We ran vdW-DF2 on MgPb₃Sn₂Se₆ in P3m1 (remark: doubtful) and found that its electron effective mass is 0.24 m_e.

We ran LDA on Au₄Ag₂Sn₃ in C2/m and found that its computed bandgap is 0.00 eV.

When FeCo₃Pd in P1̄ (+1.5% uniaxial strain along [010]) is calculated with EAM (force field), the E_strained − E_unstrained is 0.977 meV atom⁻¹ and the axial stress under uniaxial loading (tensile positive) is 1.812 GPa.

We ran optB88-vdW on In₂Al₂B₃N₇ in Imm2 and found that its computed bandgap is 1.79 eV.

We ran DD-RSH-CAM on LiO2Cl in Cmcm and found that its computed bandgap is 6.95 eV.

When Ta₄WCr₃N₄ in Amm2 is calculated with TASK, the DOS within ~0.4 eV of E_F is 0.300 states/eV per atom.

We ran LDA on WMo₂IrO₈ in P2/m and found that its DOS within ~0.4 eV of E_F is 0.462 states/eV per atom.

We ran RPA@PBEsol on MnRu₂Li in Fm3̄m (remark: not the ground state; doubtful: it includes the strain energy of another functional's geometry) and found that its formation enthalpy is 0.21 eV atom⁻¹.

When Sc2Cr2CSi2 in C2/m (+1% uniaxial strain along [001]) is calculated with r2SCAN, the cell length a is 10.34 angstrom, the cell parameter along the b axis is 3.478 angstrom, the lattice constant c is 6.769 angstrom, the calculated density is 4.357 g/cm³, the average nearest-neighbor distance is 2.158 angstrom and the smallest first-neighbour distance of chromium is 1.878 angstrom.

When C54 RuAl₂ (-2% biaxial strain in the (001) plane) is calculated with PBEsol+DMFT, the largest screened d-shell local moment in the paramagnetic phase is 0.000 μ_B and the maximum equal-time d-shell moment is 1.392 μ_B.

When MnFe4Co4Ni in P4mm is calculated with OFR2, the magnetic moment is 1.61 μB/atom.

When ZnIn2GeO6 in R3 is calculated with PBEsol, the elastic modulus C33 is 196.0 GPa, the elastic modulus C44 is 47.10 GPa, the Hill-averaged Poisson ratio is 0.323, the aggregate compressional wave velocity V_P is 5.770 km/s, the polycrystalline shear wave velocity is 2.949 km/s and the θ_D from elastic constants is 439.1 K.

We ran MACE-MPA-0 (machine-learned potential) on Mg4Zn4S7Se in P3m1 (+3% biaxial strain in the (10-10) plane, other dimensions held) and found that its E_strained − E_unstrained is 16.05 meV atom⁻¹ and its average in-plane stress (tensile positive) is 3.598 GPa.

We ran r2SCAN+D3(BJ) on HfS2 in P-6m2 and found that its average volume per atom is 22.7 Å^3/atom.

We ran HSE06 on VTi₂Si₃C₆ in P3m1 (at 4 GPa) and found that its DOS within ~0.4 eV of E_F is 0.178 states/eV per atom.

We ran r2SCAN on Ga₅AlN₂As₄ in Cm and found that its cell length a is 15.98 angstrom, its cell parameter along the b axis is 3.746 angstrom, its lattice constant c is 7.578 angstrom, its calculated density is 5.296 g/cm³, its average nearest-neighbor distance is 2.164 angstrom and its ∠(a, c) of the conventional cell is 103.5 degrees.

We ran PBEsol on CsMnCoCl6 in P312 and found that its calculated density is 3.002 g/cm³, its average nearest-neighbor distance is 2.394 angstrom, its cell length a is 6.190 angstrom, its lattice constant c is 7.659 angstrom and its Co-site bond length averaged over the 6 nearest neighbours is 2.238 angstrom.

When CrB-type vanadium monoboride in Cmcm (-2.25% uniaxial strain along [100]) is calculated with SevenNet-0 (machine-learned potential), the E_strained − E_unstrained is 3.079 meV atom⁻¹ and the axial stress under uniaxial loading (tensile positive) is -4.785 GPa.

When Mn4Pd3Ni in I4/mmm is calculated with rVV10, the wavenumber of the lowest-lying optical phonon at the Brillouin zone centre (negative if imaginary) is 109.5 cm⁻¹.

We ran HSE06 on Mn3Sn2 in Pnma (+3.6% shear strain between [100] and [010]) and found that its computed bandgap is 0.00 eV.

We ran PET-OMat-S (machine-learned potential) on Pt₆HfGe₄ in P6̄m2 and found that its average volume per atom is 16.8 Å^3/atom.

When MgCdZn₄O₆ in P3 (+1.5% biaxial strain in the (0001) plane) is calculated with HSE06, the computed E_g^dir is 2.556 eV, the E_strained − E_unstrained is 3.444 meV atom⁻¹ and the average in-plane stress (tensile positive) is 2.925 GPa.

When Mn₂Co₃NiAu₂N in Fmm2 (-0.75% biaxial strain in the (001) plane) is calculated with r2SCAN, the cell length a is 7.336 angstrom, the cell parameter along the b axis is 7.722 angstrom, the lattice constant c is 7.761 angstrom, the calculated density is 11.38 g/cm³, the average nearest-neighbor distance is 2.123 angstrom and the smallest first-neighbour distance of cobalt is 1.965 angstrom.

We ran PET-MAD-S 1.6 (machine-learned potential) on Ge₃Sn₄C₃ in R3m and found that its wavenumber of the lowest-lying optical phonon at the Brillouin zone centre (negative if imaginary) is 12.28 cm⁻¹.

We ran PBEsol on Co₂Pt₃ in C2/m and found that its magnetic moment is 0.96 μB/atom.

When Hf₃TiC₂S₂ in P3̄m1 (P-3m1 order with 20% unlike pairs) is calculated with r2SCAN, the calculated density is 9.783 g/cm³, the average nearest-neighbor distance is 2.341 angstrom, the cell length a is 3.341 angstrom and the lattice constant c is 23.58 angstrom.

We ran LAK on Ba₂CoZnO₂S₂ in P3m1 (+3.6% biaxial strain in the (0001) plane) and found that its magnetic moment is 0.38 μB/atom.

We ran r2SCAN on Mn₄SiC₂As in P6̄m2 (remark: not the ground state) and found that its magnetic moment is 1.08 μB/atom.

When NpNi₂Si₂ in I4/mmm (+0.75% biaxial strain in the (110) plane) is calculated with PBEsol (remark: doubtful), the lattice constant c is 9.690 angstrom, the calculated density is 9.408 g/cm³ and the smallest first-neighbour distance of silicon is 2.290 angstrom. Experiment gives unstrained NpNi2Si2 (ThCr2Si2 type, I4/mmm) a = 3.935, c = 9.466 Å.

We ran B3LYP on Sn2NiF6 in P-3 (spins alternating (10-10) planes) and found that its computed bandgap is 4.78 eV.

We ran PET-MAD-S 1.6 (machine-learned potential) on Sn₂GeSeTe₂ in P3m1 and found that its average volume per atom is 29.7 Å^3/atom.

We ran HSE06 on Sc₂CuGa₃ in P3m1 and found that its average volume per atom is 17.4 Å^3/atom.